Simulation summary

single C atom inserted into amorphous Ru70Ta30, cell-averaged, highest barrier point of the easiest cell-spanning diffusion path by r2SCAN (remark: a learned potential made the glass) → dNN of C 1.96 angstrom, CN of C 5.3